Nb3Mo3CuAl (#146), Pt replacing Cu, 1 of 4 replaced by r²SCAN+SOC (remark: doubtful: it includes the strain energy of another functional's geometry) => substitution energy -2.0 eV
MnFe2Sn (#166), neutral Sn vacancy, supercell of 32 atoms by DFT (r2SCAN) => density of states within about 0.4 eV of the Fermi energy 0.723 states/eV per atom, spin polarisation near the Fermi level -24.42 %, total spin magnetic moment of the cell 33.88 μ_B, highest spin magnetic moment among all atomic sites 3.783 μ_B
YZrBi (#139) by DFT (PBEsol) (remark: without LO-TO splitting) => top zone-centre optical mode 205 cm^-1
Fe2Zr3Si4, film with its surfaces parallel to the (010) planes, ≈8-Å-thick layer with the outermost Fe substituted by Co, indices in the ordered crystal's lattice basis by HISS (remark: doubtful) => E_vac − E_F 4.3 eV
RhZn2Al6 (P-62m), (10-10) surface, 18.4 Å film by DFT (LDA) => E_vac − E_F 4.3 eV
ordered Cd0.5Zn0.5S (#122) by DFT (r2SCAN) => G_H 25.22 GPa, polycrystalline Young's modulus (Hill) 67.54 GPa, C11 91.53 GPa, C12 60.65 GPa, C13 60.04 GPa, C33 85.66 GPa
BaYBi (#139), (100) slab, 9.8 Å thick layer by MVS => calculated VBM–CBM gap 0.0 eV
Y3ScIn4 (#123), (110) slab, 5.1 Å thick layer by DFT (PBEsol) => E_vac − E_F 3.5 eV
InBi (#59), (010) slab, 11.3 Å thick layer by vdW-DF-cx => E_vac − E_F 4.2 eV
Ba2PdPH (#11), (100) slab, 13.0 Å thick layer by hybrid DFT (HSE06) => E_surf 0.2 J m⁻²
Mg2Zn2S3Te (#8), (010) slab, 8.0 Å thick layer by DFT (r2SCAN) => E_surf 0.4 J m⁻²
Hf4PdCu (#123), (110) slab, 9.0 Å thick layer by hybrid DFT (HSE06) => density of states within about 0.2 eV of the Fermi energy 0.588 states/eV per atom